Calculated properties

Compound  System  Functional  Remark  Result
wurtzite zinc oxide  potassium incorporated on the zinc sublattice, most stable geometry for each charge state  DFT (r2SCAN)  not checked against measurements  relaxation volume (charge -1, Fermi level at the valence band top) 11.3 Å³; relaxation volume (charge -1, Fermi level at the conduction band bottom) 9.7 Å³; slope of the formation energy with tensile biaxial strain in the (001) plane (charge -1, Fermi level at the valence band top) -111 meV/%; slope of the formation energy with tensile strain under uniaxial stress along [100] (charge -1, Fermi level at the valence band top) -29 meV/%
single gas-phase pair of neutral Ga and Kr atoms  lowest-lying state found, measured from the free-atom dissociation limit  scalar-relativistic ωB97M-V  not checked against measurements  interaction energy (1.2 Å apart) 58.46 eV; interaction energy (1.3 Å apart) 39.96 eV; interaction energy (1.4 Å apart) 27.49 eV; interaction energy (1.5 Å apart) 19.03 eV; interaction energy (1.6 Å apart) 13.27 eV; interaction energy (1.8 Å apart) 6.621 eV
single gas-phase pair of neutral Cl and Au atoms  lowest-lying state found, measured from the free-atom dissociation limit  scalar-relativistic r²SCAN  not checked against measurements  interaction energy (0.3 Å apart) 7823.3 eV; interaction energy (0.35 Å apart) 5262.2 eV; interaction energy (0.4 Å apart) 3650.6 eV; interaction energy (0.45 Å apart) 2584.8 eV; interaction energy (0.5 Å apart) 1872.1 eV; interaction energy (0.6 Å apart) 1049.5 eV
SiO2(101) (α-cristobalite, single SiOH: 4.9 nm⁻²)  O atom (in Cl3H2HfO3Si; bonded to H and Si; accepting an H bond from O, donating an H bond to O; one of 2 alike) of the adsorbed product of the step Si-O-H* + HfCl4 → Si-O-HfCl3* + HCl (earlier: SiCl4 binds at O-H and loses Cl as HCl, then H2O replaces the grafted group's Cl with OH, releasing HCl (three times)), adsorbed at an areal density of 0.61/nm²  HSE06 ΔSCF on r²SCAN+rVV10 geometries  not checked against measurements; the product may have lower forms  core-level O 1s binding-energy shift (relative to O bonded to 2 H in gaseous H2O) -1.96 eV
amorphous Ta2O5 with 4.7 OH per nm²  reaction O-H* + MoO2Cl2 → O-MoO2Cl* + HCl at a full inhibitor layer of trimethoxy(propyl)silane (bound by Si(nPr)(OMe)3 + H* → SiC5H13O2* + CH4O; 1.6 per nm²), less one molecule per cell,, 1.27 nm² cell  r²SCAN+rVV10  not checked against measurements; one patch of a glass that a learned potential made; the slab has a lower form  reaction energy (from the separated reactants to the separated products) -0.16 eV
a-InGaZnO4 at a low density of 5.24 g/cm³  O atom (of a hydroxyl; neighbours In at 2.22 Å (which has 5 O), In at 2.25 Å (6 O), In at 2.30 Å (5 O); H at 0.969 Å; 0.97 Å from the defect) at interstitial H (charge +1; as a hydroxyl; nearest metals In at 2.6 Å, In at 2.7 Å, In at 2.7 Å, Zn at 2.7 Å and Zn at 3.6 Å)  r²SCAN ΔSCF  a learned potential made the glass; without the cell's charged background, about 0.2 eV higher per unit of positive charge  core-level O 1s binding-energy shift (relative to its element's mean in the defect-free film) 1.84 eV
W on the Si site at the Σ11 (113)[1-10] symmetric tilt grain boundary in fluorite CoSi2  one impurity atom per 0.94 nm²  DFT (r2SCAN)  not checked against measurements  segregation energy from a substitutional site in bulk CoSi2 (negative if bound) (most stable site) -0.26 eV
the reaction HCO* → CH* + O* on Si-terminated C49-TiSi2(021) (axes a < c < b)  -  rev-vdW-DF2  -  C-O distance in the transition state (breaking bond) 1.70 Å; magnitude of the transition state's imaginary frequency (rigid slab) 348 cm-1; net Bader charge on the adsorbate in the transition state -1.94 e; zero-point correction to the forward barrier -0.07 eV